Formula & Case & Theory & Remark & Average angle between the molecular tails and the surface normal [°] \\
\hline
H–Si(110) (one H on each surface Si) & ordered monolayer of the alkene C10H20 (Si-H* + R-CH=CH2 → Si-CH2CH2R*, R = octyl), 3.19 molecules/nm², 2 per cell & rev-vdW-DF2 & this kind of calculation missed its lab check; such tilts were far too large & 54 \\
bare tetragonal SrTiO3(001), SrO-ended & ordered monolayer of the thiol C8H18S (R-SH → RS* + H*, R = octyl, H* on a surface anion), 4.95 molecules/nm², 3 per cell & rev-vdW-DF2 & this kind of calculation missed its lab check; such tilts were far too large; protons moved, so the layer isn't quite the equation's product & 31.3 \\